Calculated properties

W(NtBu)2(NMe2)2 adsorbed on α-quartz SiO2(0001) with 9.7 geminal silanols per nm², molecular adsorbate, areal density 0.70 nm⁻²; r2SCAN+rVV10 (remark: this method missed its lab check; at best metastable, as a reacted form is lower in r2SCAN+rVV10); E_ads (negative for stable adsorption) -0.88 eV
SiCl4 on the bare tantalum (110) surface, molecular adsorbate, areal density 0.81 nm⁻²; rev-vdW-DF2 (remark: the same calculation in r2SCAN+rVV10 missed its lab check; at best metastable, as a reacted form is lower in r2SCAN+rVV10); E_ads (negative for stable adsorption) -0.39 eV
SiH(NMe2)3 adsorbed on β-Si3N4(0001) with 6.0 OH and 6.0 NH per nm², molecular adsorbate, areal density 0.67 nm⁻²; ωB97M-V//r2SCAN+rVV10 (remark: not checked against measurements; the surface is metastable, as it has a lower form); E_ads (negative for stable adsorption) -0.94 eV
Hf(MeCp)2Me(OMe) adsorbed on hydroxylated monoclinic HfO2(-111), with 2.3 terminal OH and 2.3 bridging OH per nm², molecular adsorbate, areal density 0.76 nm⁻²; r2SCAN+rVV10 (remark: not checked against measurements); E_ads (negative for stable adsorption) -1.53 eV
bare m-ZrO2(-111) with adsorbed Mo(CO)6, molecular adsorbate, areal density 0.75 nm⁻²; HSE06-D3//r2SCAN+rVV10 (remark: not checked against measurements); E_ads (negative for stable adsorption) -1.56 eV
adsorbed HF on Mo(110) with preadsorbed O at 8.0 atoms/nm², slab area 1.12 × 10⁻¹⁴ cm² per cell; rev-vdW-DF2 (remark: this method missed its lab check on clean surfaces); adsorption energy (negative values indicate binding) -0.41 eV; adsorption energy penalty vs. the clean surface (positive = weaker binding) -0.09 eV
adsorbed MoOCl4 on amorphous Al2O3 at an OH coverage of 7.2 groups per nm², molecular adsorbate, areal density 0.90 nm⁻²; ωB97M-V//r2SCAN+rVV10 (remark: not checked against measurements; one small patch, and a learned potential made the glass; the surface is metastable, as it has a lower form); E_ads (negative for stable adsorption) -1.65 eV
benzotriazole adsorbed on Si0.5Ge0.5(100)-(2×1), with one H on each dimer atom, molecular adsorbate, areal density 0.82 nm⁻²; rev-vdW-DF2//r2SCAN+rVV10 (remark: not checked against measurements; one random arrangement of the alloy); E_ads (negative for stable adsorption) -0.41 eV
CoAl(110) slab with Al/Co termination carrying adsorbed Al(N(CH3)2)F2; rev-vdW-DF2 (remark: this method missed its lab check); adsorption energy (negative values indicate binding) -2.23 eV; formation energy relative to Al(s), CH4(g), NH3(g), HF(g) and H2(g) -3.22 eV
CO adsorbed on Si-terminated tetragonal MoSi2(112) precovered with 2.4 Cl per nm², 1.65 nm² cell; RPBE//rev-vdW-DF2 (remark: the same calculation in rev-vdW-DF2 missed its lab check on clean surfaces); adsorption energy (negative values indicate binding) -0.49 eV
phenol adsorbed on a free monolayer of MoS2, molecular adsorbate, areal density 0.72 nm⁻²; RPBE-D3//r2SCAN+rVV10 (remark: not checked against measurements); E_ads (negative for stable adsorption) -0.60 eV
CO adsorbed on OH-terminated 4H-SiC(0001), with one OH on each top Si atom, molecular adsorbate, areal density 1.02 nm⁻²; ωB97M-V//r2SCAN+rVV10 (remark: not checked against measurements; an idealized termination); E_ads (negative for stable adsorption) -0.14 eV
GaCl3 adsorbed on bare anatase TiO2(101), coverage 0.86 per nm², intact; rev-vdW-DF2//r2SCAN+rVV10 (remark: not checked against measurements; counts from the monomer, though the vapour can be largely dimers); E_ads (negative for stable adsorption) -1.84 eV
RuO2 adsorbed on Ru(0001); RPBE//rev-vdW-DF2 (remark: the same calculation in rev-vdW-DF2 missed its lab check); adsorption energy (negative values indicate binding) -3.54 eV; formation energy, ΔE_form, using solid Ru, H2O gas and H2 gas as references 1.74 eV
SiH3(NiPr2) adsorbed on Si(100)-(2×1), with one OH and one H on each dimer, and every OH on the same side of the row, coverage 0.85 per nm², intact; HSE06-D3//r2SCAN+rVV10 (remark: not checked against measurements); E_ads (negative for stable adsorption) -0.72 eV
aniline adsorbed on clean W(110), molecular adsorbate, areal density 0.88 nm⁻²; RPA@PBEsol//r2SCAN+rVV10 (remark: not checked against measurements; the RPA's k-mesh may be too coarse); E_ads (negative for stable adsorption) -3.18 eV